Computed values

Q: What does HSE06 hybrid DFT give for a $\mathrm{Ti_{i}}$ center in diamond cubic silicon [Fd$\bar{3}$m] (charge +1, spin 3/2, about Td symmetry, nucleus: Si with 4 Si at 2.35 to 2.42 Å and 1 Ti at 2.77 Å, 2.77 Å from the atom with the most spin, mean of 6 alike)?
A: The ∫(ρ↑ − ρ↓) dV over the atom's Voronoi cell is 0.110 electrons, the integrated p spin density inside the atomic PAW sphere is 0.029 electrons and the N$_d$↑ − N$_d$↓ in the atom's PAW sphere is 0.002 electrons.

Q: What does DD-PBE0 on HSE06 geometries give for a $\mathrm{Ru_{Hf}}$ center in monoclinic hafnia [P2$_1$/c] (charge +1, spin 3/2, about C1 symmetry, nucleus: Ru with 6 O at 1.87 to 2.06 Å, part of the defect and with the most spin)?
A: The ∫(ρ↑ − ρ↓) dV over the atom's Voronoi cell is 2.141 electrons.

Q: What does r2SCAN on HSE06 geometries give for the $\mathrm{O_{C}}$–$\mathrm{O_{C}}$ center in 4H-silicon carbide (4H polytype, charge +1, spin 1/2, on the hexagonal site of C and the hexagonal site of C, about C1 symmetry, nucleus: Si with 3 C at 1.86 to 1.93 Å and 1 Si at 2.36 Å, 3.25 Å from the atom with the most spin) (remark: this charge is never the stable one)?
A: The ∫(ρ↑ − ρ↓) dV over the atom's Voronoi cell is 0.036 electrons.

Task: estimate the PBEsol on HSE06 geometries result for a $\mathrm{V_{Si}}$ center in β-silicon nitride (charge -3, spin 1/2, about Cs symmetry, nucleus: Si with 4 N at 1.66 to 1.74 Å, 1.66 Å from the atom with the most spin).
Answer: ∫(ρ↑ − ρ↓) dV over the atom's Voronoi cell 0.008 electrons

Q: What does r2SCAN on HSE06 geometries give for the $\mathrm{F_{i}}$–$\mathrm{H_{i}}$ center in low quartz (silicon dioxide) (charge -1, spin 1/2, about C1 symmetry, nucleus: Si with 4 O at 1.66 to 1.72 Å and 1 F at 1.70 Å, 2.18 Å from the atom with the most spin) (remark: this charge is never the stable one)?
A: The ∫(ρ↑ − ρ↓) dV over the atom's Voronoi cell is 0.000 electrons.

Task: estimate the PBEsol on HSE06 geometries result for a $\mathrm{N_{Si}}$ center in zincblende GeSi (an ordered alloy, charge 0, spin 1/2, about Td symmetry, nucleus: Si with 4 Ge at 2.39 to 2.44 Å, 2.44 Å from the atom with the most spin, mean of 12 alike).
Answer: ∫(ρ↑ − ρ↓) dV over the atom's Voronoi cell 0.016 electrons

Q: What does r2SCAN on HSE06 geometries give for Mg on Sn's site in rutile SnO2 [P42/mnm] (charge 0, spin 1, about C2v symmetry, nucleus: Sn with 6 O at 2.01 to 2.15 Å, 2.15 Å from the atom with the most spin, mean of 2 alike)?
A: The ∫(ρ↑ − ρ↓) dV over the atom's Voronoi cell is -0.007 electrons.

Task: estimate the PBEsol on HSE06 geometries result for the $\mathrm{V_{O}}$–$\mathrm{V_{O}}$ center in hafnon (hafnium orthosilicate) (charge -3, spin 1/2, about C1 symmetry, nucleus: Si with 3 O at 1.71 to 1.75 Å, 2.66 Å from the atom with the most spin).
Answer: ∫(ρ↑ − ρ↓) dV over the atom's Voronoi cell 0.125 electrons

Task: estimate the PBEsol on HSE06 geometries result for Fe on Hf's site in HfZrO4 [Pc] (polar orthorhombic phase, Hf and Zr in alternate (001) planes, charge 0, spin 3, about C1 symmetry, nucleus: Zr with 7 O at 2.02 to 2.29 Å, 3.69 Å from the atom with the most spin) (remark: a lower, rearranged state exists; not a gapped ground state in this method).
Answer: ∫(ρ↑ − ρ↓) dV over the atom's Voronoi cell 0.013 electrons

Task: estimate the HSE06 hybrid DFT result for a $\mathrm{Cl_{C}}$ center in diamond (carbon) (charge +1, spin 1, about C2v symmetry, nucleus: Cl with 4 C at 1.69 to 2.03 Å, part of the defect, 2.03 Å from the atom with the most spin).
Answer: ∫(ρ↑ − ρ↓) dV over the atom's Voronoi cell 0.291 electrons, local s-channel spin population (PAW-sphere projection) 0.055 electrons, integrated p spin density inside the atomic PAW sphere 0.145 electrons and N$_d$↑ − N$_d$↓ in the atom's PAW sphere 0.074 electrons

Q: What does r2SCAN on HSE06 geometries give for interstitial O next to interstitial O in monoclinic ZrO2 [P21/c] (charge +1, spin 1/2, about C1 symmetry, nucleus: Zr with 8 O at 2.10 to 2.28 Å, 2.22 Å from the atom with the most spin)?
A: The ∫(ρ↑ − ρ↓) dV over the atom's Voronoi cell is -0.011 electrons.

Q: What does HSE06 hybrid DFT give for the $\mathrm{Sn_{In}}$–$\mathrm{V_{In}}$ center in monoclinic IGZO (InGaZnO$_4$) [P2/m] (Ga and Zn ordered in rows, charge -1, spin 1/2, on the In site with 6 O at a mean 2.19 Å and the In site with 6 O at a mean 2.19 Å, about C1 symmetry, nucleus: Sn with 6 O at 1.98 to 2.19 Å, part of the defect, 5.31 Å from the atom with the most spin)?
A: The ∫(ρ↑ − ρ↓) dV over the atom's Voronoi cell is 0.000 electrons.